r2SCAN+rVV10 predicts that In₃Te [P6₃/mmc] has a states at Fermi level with spin-orbit coupling of 0.39 per eV per atom.